Simulation summary

When Ta₂WCO₂ [Amm2] is calculated with DFT-r2SCAN, the DOS within ~0.2 eV of EF is 0.499 states/eV per atom, the isotropically averaged Drude plasma energy is 3.984 eV and the (ρλ)_avg over directions is 12.33 10⁻¹⁶ Ω m². When MgAu₂Sn [P4/mmm] is calculated with DFT-r2SCAN, the DOS within ~0.2 eV of EF is 0.300 states/eV per atom. When ScInAuAl [Pmmm] (on the lattice of ScInGaAl) is calculated with WC, the DOS within ~0.2 eV of EF is 0.449 states/eV per atom. When CsBiN [C2/m] (-1% biaxial strain in the (010) plane) is calculated with AM05, the DOS within ~0.2 eV of EF is 0.555 states/eV per atom. When MgScAuCu [F-43m] (in the unit cell of MgScIrCu) is calculated with LDA (VWN), the DOS within ~0.2 eV of EF is 0.540 states/eV per atom and the Fermi-surface average of vF is 5.994 10⁵ m/s. We ran optB88-vdW on omega-Ti (uniaxially strained by -0.75% along [0001]) and found that its DOS within ~0.2 eV of EF is 1.061 states/eV per atom, its Fermi-surface average of vF is 2.178 10⁵ m/s, its E_strain is 0.691 meV per atom and its applied uniaxial stress (σ > 0 for tension) is -1.697 GPa. When Co4Pt [Immm] is calculated with DFT-r2SCAN, the DOS within ~0.2 eV of EF is 0.781 states/eV per atom, the near-EF spin polarization is -67.04 % and the maximum site-projected spin moment is 2.068 μ_B. We ran DFT-HSE06 on Be₂Zn [Fd-3m] and found that its DOS within ~0.2 eV of EF is 0.101 states/eV per atom, its shear modulus (VRH average) is 93.09 GPa, its E_VRH is 218.9 GPa, its single-crystal elastic constant C11 is 227.1 GPa, its single-crystal elastic constant C12 is 55.19 GPa and its single-crystal elastic constant C44 is 98.19 GPa. When ScZrRuPt [F-43m] (under biaxial strain of -1% in the (001) plane) is calculated with SOGGA, the DOS within ~0.2 eV of EF is 0.698 states/eV per atom, the Fermi-surface average of vF is 4.452 10⁵ m/s, the E_strain is -1.431 meV per atom and the average in-plane normal stress (+ tensile, − compressive) is 0.882 GPa. When SrCdSi [P63/mmc] (on the lattice of SrZnSi) is calculated with DFT-r2SCAN, the DOS within ~0.2 eV of EF is 0.286 states/eV per atom. When CaCo₂GeP [I4mm] (in the unit cell of SrCo₂GeP) is calculated with DFT-PBEsol, the DOS within ~0.2 eV of EF is 0.546 states/eV per atom, the isotropically averaged Drude plasma energy is 3.628 eV, the free-carrier plasma energy in the ab plane is 3.499 eV, the ħω_p,c is 3.872 eV, the (ρλ)_avg over directions is 15.81 10⁻¹⁶ Ω m² and the ρλ perpendicular to the c-axis is 16.23 10⁻¹⁶ Ω m². When ZrPtNi₄ [F-43m] (under 2.5 GPa) is calculated with N12, the DOS within ~0.2 eV of EF is 0.984 states/eV per atom. We ran DFT-r2SCAN on Sr₂IrRhN₂ [Pmmm] and found that its DOS within ~0.2 eV of EF is 0.315 states/eV per atom. We ran WC on monteponite (CdO) (under biaxial strain of -1.2% in the (001) plane) and found that its DOS within ~0.2 eV of EF is 0.171 states/eV per atom and its Fermi-surface average of vF is 2.323 10⁵ m/s. When TiAuZn [P6₃/mmc] is calculated with PBEsol+SOC, the DOS within ~0.2 eV of EF is 0.598 states/eV per atom. We ran DFT-HSE06 on TiAu₂Zn [Fm-3m] and found that its DOS within ~0.2 eV of EF is 0.404 states/eV per atom and its Fermi-surface average of vF is 6.446 10⁵ m/s. We ran DFT-PBEsol on CsCdBi [P4/nmm] and found that its DOS within ~0.2 eV of EF is 0.135 states/eV per atom. When Rh₂AgCu₃ [P4/mmm] is calculated with r2SCAN+SOC, the DOS within ~0.2 eV of EF is 0.820 states/eV per atom, the maximum site-projected spin moment is 0.690 μ_B and the largest absolute orbital contribution to an atom's magnetic moment is 0.059 μ_B. When YTi₃ [Cmcm] is calculated with DFT-HSE06, the DOS within ~0.2 eV of EF is 0.628 states/eV per atom. We ran DFT (LDA) on InTiPt₆ [P4/mmm] and found that its DOS within ~0.2 eV of EF is 0.514 states/eV per atom. We ran DFT (LDA) on TiS₂ [P6₃mc] (under biaxial strain of +0.8% in the (0001) plane) and found that its DOS within ~0.2 eV of EF is 0.252 states/eV per atom, its E_strain is 1.212 meV per atom and its average in-plane normal stress (+ tensile, − compressive) is 1.447 GPa. We ran DFT-r2SCAN on Nb₃Rh [Pm-3n] (+2% biaxial strain in (111), no Poisson relaxation) and found that its DOS within ~0.2 eV of EF is 0.654 states/eV per atom, its E_strain is 19.02 meV per atom and its average in-plane normal stress (+ tensile, − compressive) is 8.566 GPa. When WVSiGe3 [Cm] is calculated with DFT-PBEsol, the DOS within ~0.2 eV of EF is 0.365 states/eV per atom, the shear modulus (VRH average) is 142.3 GPa, the E_VRH is 337.1 GPa, the isotropically averaged Drude plasma energy is 3.671 eV, the (ρλ)_avg over directions is 16.81 10⁻¹⁶ Ω m² and the ν_VRH is 0.184. We ran DFT-HSE06 on Y2C electride [R-3m] (+3% shear strain between [11-20] and [1-100]) and found that its DOS within ~0.2 eV of EF is 0.559 states/eV per atom, its Fermi-surface average of vF is 2.313 10⁵ m/s, its E_strain is 3.802 meV per atom and its shearing stress (τ) is 1.759 GPa.